DFT results

Formula & Space group & Case & Method & N(E) within ~0.2 eV of EF [states/eV per atom] \\
\hline
TiNbSi4 & Amm2 & -4.5% biaxial strain in the (001) plane & r²SCAN+rVV10 & 0.450 \\